Computed values

Formula; Space group; Functional; Result; experiment
C49 zirconium disilicide; -; DFT (r2SCAN); "density 4.87 g/cm³; energy above competing phases -2 meV/atom; cohesive energy 5.66 eV/atom; states at Fermi level 0.22 per eV per atom"; density = 4860 kg/m³, or 4.86 g/cm³ (orthorhombic)
Li3CdTaO5; P-1; r2SCAN+rVV10; "density 6.32 g/cm³; energy above competing phases 86 meV/atom; cohesive energy 5.25 eV/atom"; -
TaSnS2; P63/mmc, no. 194; DFT (r2SCAN); "density 7.18 g/cm³; energy above competing phases 2 meV/atom; cohesive energy 5.23 eV/atom; states at Fermi level 0.25 per eV per atom"; density = 7.31 g/cm³ (density from cell, neutron powder diffraction)
Ir3Pt; Pm-3m; DFT (r2SCAN); "density 22.15 g/cm³; cohesive energy 6.66 eV/atom; states at Fermi level 1.319 per eV per atom"; -
Y4SrSi4; Pmmn, no. 59; DFT (r2SCAN); "density 4.09 g/cm³; cohesive energy 4.86 eV/atom; states at Fermi level 0.54 per eV per atom"; -
NaTeF5; Cm; DFT (PBEsol); density 3.63 g/cm³; -
lithium borocarbide (LiBC); P63/mmc, no. 194; DFT (r2SCAN); "density 2.17 g/cm³; energy above competing phases -87 meV/atom; cohesive energy 5.58 eV/atom"; -
antifluorite dirhodium phosphide; -; r2SCAN+rVV10; "density 9.49 g/cm³; energy above competing phases -207 meV/atom; cohesive energy 5.90 eV/atom; states at Fermi level 0.30 per eV per atom"; density = 9.367 g/cm³ (x-ray)
NiZnSb; F-43m; DFT (PBE); "density 7.73 g/cm³; energy above competing phases -19 meV/atom; cohesive energy 3.08 eV/atom; states at Fermi level 0.40 per eV per atom"; -
InSc4AgS8; F-43m, no. 216; DFT (r2SCAN); "density 3.54 g/cm³; energy above competing phases -11 meV/atom; cohesive energy 4.95 eV/atom"; -
Ga2YBa; Pmmn, no. 59; DFT (PBE); "density 4.97 g/cm³; energy above competing phases 52 meV/atom; cohesive energy 3.32 eV/atom; states at Fermi level 0.87 per eV per atom"; -
BaSi2B2O8; Pnma, no. 62; DFT (r2SCAN); "density 3.75 g/cm³; energy above competing phases -14 meV/atom; cohesive energy 6.57 eV/atom"; -
Al2YLaO6; Pmn21, no. 31; DFT (r2SCAN); "density 5.92 g/cm³; energy above competing phases 25 meV/atom; cohesive energy 6.83 eV/atom"; -
AlEuF5; C2/m, no. 12; DFT (r2SCAN); "density 5.38 g/cm³; energy above competing phases 49 meV/atom; cohesive energy 5.38 eV/atom"; -
In3YTe4; Pm-3m, no. 221; r2SCAN+rVV10; "density 6.38 g/cm³; energy above competing phases 91 meV/atom; cohesive energy 3.50 eV/atom; states at Fermi level 0.42 per eV per atom"; -
half-Heusler SnPtZr; -; r2SCAN+rVV10; "density 10.47 g/cm³; energy above competing phases -252 meV/atom; cohesive energy 6.34 eV/atom"; -